First-principles data

Calculations on HfZr7C4As [R3m, No. 160] with PBEsol yield a V/N of 17.2 Å³/atom.

Calculations on CoPdS3 [R3c, No. 161] with PBEsol+DMFT yield a computed energy band gap of 0.00 eV.